Task: estimate the r²SCAN ΔSCF on r²SCAN+rVV10 geometries result for a surface Zr atom (bonded to H and 6 O; 0.9 Å below the adsorbate-free surface's top heavy atom; one of 2 alike) beside intact adsorbed SiH4 on clean m-ZrO2(-111) (θ = 0.75 nm⁻²) (remark: its lab check passed, but had no case like this; its calibration, in a metal, may not carry over; at best metastable, as a reacted form is lower; less sure for a transition metal in a compound).
Answer: core-level Zr 3d5/2 binding energy (from the vacuum level of the adsorbate-free surface, calibrated to one measured line) 186.58 eV